First-principles data

crystal, functional, remark, reaction energy (each species adsorbed separately) [eV]
reaction W(cyclo[CCHCHCHCHCH])(C6H6)* → W(C6H6)* + cyclo[CCHCHCHCHCH]* on Si-terminated tetragonal WSi2(112), optB88-vdW//rev-vdW-DF2, this method puts whole depositions too far uphill, -1.64